Simulation summary

With LDA, we obtain for terbium-doped Hf<sub>0.5</sub>Zr<sub>0.5</sub>O<sub>2</sub> in the polar Pca2_1 phase, Tb on 12.5% of cation sites with compensating V_O on 3.12% of O sites (relaxed lattice parameters and positions (zero stress), one Hf<sub>14</sub>Zr<sub>14</sub>Tb<sub>4</sub>O<sub>62</sub> SQS, no configurational averaging) (remark: not checked against measurements) a polycrystalline bulk modulus in the Hill approximation of 222 GPa and an arithmetic mean of the Voigt and Reuss shear moduli of 90 GPa.
Calculations on polar orthorhombic (Pca21) HfO2 with Sc on 3.12% of the cation sites and Ta on 3.12% of the cation sites (stress-free, one quasi-random Hf30ScTaO64 cell) with r2SCAN+rVV10 (remark: not checked against measurements) yield a polycrystalline bulk modulus in the Hill approximation of 227 GPa and an arithmetic mean of the Voigt and Reuss shear moduli of 121 GPa.
Calculations on orthorhombic Pca2_1 HfO<sub>2</sub>:Si with Si on 6.25% of cation sites and the dopants put into adjacent cation planes in turn, the planes normal to the polar phase's c axis (Hf<sub>30</sub>Si<sub>2</sub>O<sub>64</sub> supercell, cell shape and volume relaxed to zero stress) with r²SCAN (remark: not checked against measurements; uncertain, as one strain is very soft) yield a polycrystalline bulk modulus in the Hill approximation of 191 GPa and an arithmetic mean of the Voigt and Reuss shear moduli of 89 GPa.
Calculations on polar orthorhombic (Pca21) HfO2 with Y on 12.5% of the cation sites and F on 6.25% of the anion sites (stress-free, one quasi-random Hf28Y4O60F4 cell) with LDA (remark: not checked against measurements) yield a polycrystalline bulk modulus in the Hill approximation of 229 GPa and an arithmetic mean of the Voigt and Reuss shear moduli of 109 GPa.
With HSE, we obtain for polar orthorhombic (Pca21) ZrO2 with Ni on 6.25% of the cation sites and compensating vacancies on 3.12% of the O sites (stress-free, one quasi-random Zr30Ni2O62 cell) (remark: not checked against measurements) a polycrystalline bulk modulus in the Hill approximation of 192 GPa and an arithmetic mean of the Voigt and Reuss shear moduli of 89 GPa.
With HSE, we obtain for charge-compensated La/Y co-doped polar orthorhombic Hf<sub>0.5</sub>Zr<sub>0.5</sub>O<sub>2</sub> (Pca2_1) with La on 3.12% and Y on 3.12% of cation sites and vacancies on 1.56% of O sites (relaxed lattice parameters and positions (zero stress), one Hf<sub>15</sub>Zr<sub>15</sub>LaYO<sub>63</sub> SQS, no configurational averaging) (remark: not checked against measurements) a polycrystalline bulk modulus in the Hill approximation of 203 GPa and an arithmetic mean of the Voigt and Reuss shear moduli of 104 GPa.
With HSE, we obtain for polar orthorhombic (Pca21) Hf0.5Zr0.5O2 with La on 3.12% of the cation sites, Gd on 3.12% of the cation sites and compensating vacancies on 1.56% of the O sites (stress-free, one quasi-random Hf15Zr15LaGdO63 cell) (remark: not checked against measurements) a polycrystalline bulk modulus in the Hill approximation of 202 GPa and an arithmetic mean of the Voigt and Reuss shear moduli of 104 GPa.
With GGA-PBEsol, we obtain for N-doped Pca2₁ HfO<sub>2</sub> with N substituting on 3.12% of the anion sublattice and compensating O vacancies on 1.56% of O sites (Hf<sub>32</sub>O<sub>61</sub>N<sub>2</sub> supercell, cell shape and volume relaxed to zero stress) (remark: not checked against measurements) a polycrystalline bulk modulus in the Hill approximation of 223 GPa and an arithmetic mean of the Voigt and Reuss shear moduli of 109 GPa.
Calculations on indium-doped HfO<sub>2</sub> in the polar Pca2_1 phase, In on 12.5% of cation sites with compensating V_O on 3.12% of O sites (relaxed lattice parameters and positions (zero stress), one Hf<sub>28</sub>In<sub>4</sub>O<sub>62</sub> SQS, no configurational averaging) with GGA-PBEsol (remark: not checked against measurements) yield a polycrystalline bulk modulus in the Hill approximation of 202 GPa and an arithmetic mean of the Voigt and Reuss shear moduli of 95 GPa.
Calculations on europium-doped Hf<sub>0.5</sub>Zr<sub>0.5</sub>O<sub>2</sub> in the polar Pca2_1 phase, Eu on 18.8% of cation sites with compensating V_O on 4.69% of O sites (relaxed lattice parameters and positions (zero stress), one Hf<sub>13</sub>Zr<sub>13</sub>Eu<sub>6</sub>O<sub>61</sub> SQS, no configurational averaging) with r²SCAN (remark: not checked against measurements; the polar phase is strongly distorted; a more distorted form of the stress-free polar phase is lower) yield a polycrystalline bulk modulus in the Hill approximation of 193 GPa and an arithmetic mean of the Voigt and Reuss shear moduli of 81 GPa.
Calculations on HfO<sub>2</sub>:Sn (18.8 cat%) in the monoclinic P21/c phase (relaxed lattice parameters and positions (zero stress), one Hf<sub>26</sub>Sn<sub>6</sub>O<sub>64</sub> SQS, no configurational averaging) with r2SCAN+rVV10 (remark: not checked against measurements) yield a polycrystalline bulk modulus in the Hill approximation of 181 GPa and an arithmetic mean of the Voigt and Reuss shear moduli of 82 GPa.
With r2SCAN+rVV10, we obtain for Ge-substituted HfO<sub>2</sub> with the tetragonal P42/nmc structure and an Ge cation fraction of 18.8% (relaxed lattice parameters and positions (zero stress), one Hf<sub>26</sub>Ge<sub>6</sub>O<sub>64</sub> SQS, no configurational averaging) (remark: not checked against measurements; the tetragonal cell is distorted, and is tetragonal only on average) a polycrystalline bulk modulus in the Hill approximation of 176 GPa and an arithmetic mean of the Voigt and Reuss shear moduli of 63 GPa.
Calculations on Sc- and Nb-codoped o-ZrO<sub>2</sub> (Pca2₁), Sc at 6.25% and Nb at 6.25% of the cation sublattice (relaxed lattice parameters and positions (zero stress), one Zr<sub>28</sub>Sc<sub>2</sub>Nb<sub>2</sub>O<sub>64</sub> SQS, no configurational averaging) with r2SCAN+rVV10 (remark: not checked against measurements) yield a polycrystalline bulk modulus in the Hill approximation of 205 GPa and an arithmetic mean of the Voigt and Reuss shear moduli of 108 GPa.
Calculations on cobalt-doped HfO<sub>2</sub> in the polar Pca2_1 phase, Co on 6.25% of cation sites with compensating V_O on 3.12% of O sites (relaxed lattice parameters and positions (zero stress), one Hf<sub>30</sub>Co<sub>2</sub>O<sub>62</sub> SQS, no configurational averaging) with HSE (remark: not checked against measurements) yield a polycrystalline bulk modulus in the Hill approximation of 200 GPa and an arithmetic mean of the Voigt and Reuss shear moduli of 102 GPa.
Calculations on charge-compensated Gd/Ti co-doped polar orthorhombic Hf<sub>0.5</sub>Zr<sub>0.5</sub>O<sub>2</sub> (Pca2_1) with Gd on 12.5% and Ti on 6.25% of cation sites and vacancies on 3.12% of O sites (relaxed lattice parameters and positions (zero stress), one Hf<sub>13</sub>Zr<sub>13</sub>Gd<sub>4</sub>Ti<sub>2</sub>O<sub>62</sub> SQS, no configurational averaging) with r2SCAN+rVV10 (remark: not checked against measurements; the polar phase is strongly distorted) yield a polycrystalline bulk modulus in the Hill approximation of 209 GPa and an arithmetic mean of the Voigt and Reuss shear moduli of 91 GPa.
Calculations on tetragonal (P42/nmc) HfO2 with Al on 3.12% of the cation sites, Gd on 3.12% of the cation sites and compensating vacancies on 1.56% of the O sites (stress-free, one quasi-random Hf30AlGdO63 cell) with r2SCAN+rVV10 (remark: not checked against measurements; the tetragonal cell is distorted, and is tetragonal only on average) yield a polycrystalline bulk modulus in the Hill approximation of 192 GPa and an arithmetic mean of the Voigt and Reuss shear moduli of 63 GPa.
Calculations on polar orthorhombic (Pca21) HfO2 with Eu on 6.25% of the cation sites and compensating vacancies on 1.56% of the O sites (stress-free, one quasi-random Hf30Eu2O63 cell) with r²SCAN (remark: not checked against measurements) yield a polycrystalline bulk modulus in the Hill approximation of 209 GPa and an arithmetic mean of the Voigt and Reuss shear moduli of 106 GPa.
Calculations on neodymium-doped ZrO<sub>2</sub> in the polar Pca2_1 phase, Nd on 12.5% of cation sites with compensating V_O on 3.12% of O sites (relaxed lattice parameters and positions (zero stress), one Zr<sub>28</sub>Nd<sub>4</sub>O<sub>62</sub> SQS, no configurational averaging) with r²SCAN (remark: not checked against measurements; the polar phase is strongly distorted) yield a polycrystalline bulk modulus in the Hill approximation of 187 GPa and an arithmetic mean of the Voigt and Reuss shear moduli of 82 GPa.
Calculations on (Y, W) co-doped monoclinic ZrO<sub>2</sub> (P21/c) with 12.5% Y and 6.25% W on the cation sites (relaxed lattice parameters and positions (zero stress), one Zr<sub>26</sub>Y<sub>4</sub>W<sub>2</sub>O<sub>64</sub> SQS, no configurational averaging) with r2SCAN+rVV10 (remark: not checked against measurements) yield a polycrystalline bulk modulus in the Hill approximation of 152 GPa and an arithmetic mean of the Voigt and Reuss shear moduli of 87 GPa.
Calculations on Ge-substituted Hf<sub>0.5</sub>Zr<sub>0.5</sub>O<sub>2</sub> with the tetragonal P42/nmc structure and an Ge cation fraction of 3.12% (relaxed lattice parameters and positions (zero stress), one Zr<sub>16</sub>Hf<sub>15</sub>GeO<sub>64</sub> SQS, no configurational averaging) with r2SCAN+rVV10 (remark: not checked against measurements) yield a polycrystalline bulk modulus in the Hill approximation of 197 GPa and an arithmetic mean of the Voigt and Reuss shear moduli of 66 GPa.
Calculations on polar orthorhombic (Pca21) Hf0.5Zr0.5O2 (stress-free, one quasi-random Hf16Zr16O64 cell) with GGA-PBEsol (remark: not checked against measurements) yield a polycrystalline bulk modulus in the Hill approximation of 215 GPa and an arithmetic mean of the Voigt and Reuss shear moduli of 109 GPa.
With HSE, we obtain for polar orthorhombic (Pca21) ZrO2 with Zn on 3.12% of the cation sites and W on 3.12% of the cation sites (stress-free, one quasi-random Zr30ZnWO64 cell) (remark: not checked against measurements) a polycrystalline bulk modulus in the Hill approximation of 181 GPa and an arithmetic mean of the Voigt and Reuss shear moduli of 99 GPa.
Calculations on Lu- and Nb-codoped o-HfO<sub>2</sub> (Pca2₁), Lu at 3.12% and Nb at 3.12% of the cation sublattice (relaxed lattice parameters and positions (zero stress), one Hf<sub>30</sub>LuNbO<sub>64</sub> SQS, no configurational averaging) with LDA (remark: not checked against measurements) yield a polycrystalline bulk modulus in the Hill approximation of 236 GPa and an arithmetic mean of the Voigt and Reuss shear moduli of 119 GPa.
With GGA-PBEsol, we obtain for polar orthorhombic (Pca21) Hf0.5Zr0.5O2 with Dy on 18.8% of the cation sites and compensating vacancies on 4.69% of the O sites (stress-free, one quasi-random Hf13Zr13Dy6O61 cell) (remark: not checked against measurements; the polar phase is strongly distorted; a more distorted form of the stress-free polar phase is lower; uncertain, as one strain is very soft) a polycrystalline bulk modulus in the Hill approximation of 181 GPa and an arithmetic mean of the Voigt and Reuss shear moduli of 70 GPa.